First-principles data

C4H10Se in P21, at 2 GPa
functional: DD-r²SCANH
calculated smallest valence-to-conduction band gap at the same k-point: 5.995 eV

InB3N4 in Cm
functional: sX-LDA
calculated smallest valence-to-conduction band gap at the same k-point: 1.019 eV

YAuSnS3 in Cmcm
functional: DFT-r2SCAN
calculated smallest valence-to-conduction band gap at the same k-point: 1.169 eV

lead metaantimonate in P-31m, +1.5% uniaxial strain along [1-100]
functional: HSE06@PBE
calculated smallest valence-to-conduction band gap at the same k-point: 3.418 eV

C8H8As2Se2 in C2/c, at 3 GPa
functional: rVV10
remark: doubtful: the gap is so narrow that the bands may be crossed or inverted
calculated smallest valence-to-conduction band gap at the same k-point: 0.534 eV

ZnYGaSe2Te2 in C2
functional: DFT-HSE06
calculated smallest valence-to-conduction band gap at the same k-point: 1.806 eV
hole effective mass mh* harmonically averaged over directions: 0.462 mₑ

Ba2TiGeO6 in P4/mmm
functional: DFT-HSE06
calculated smallest valence-to-conduction band gap at the same k-point: 4.038 eV
median energy of optical excitations: 10.25 eV

SbNO in I2_12_12_1, -4.5% uniaxial strain along [001]
functional: DFT-HSE06
calculated smallest valence-to-conduction band gap at the same k-point: 2.888 eV
hole effective mass mh* harmonically averaged over directions: 3.183 mₑ
E_strain: 2.484 meV atom⁻¹
uniaxial stress (tension positive): -0.824 GPa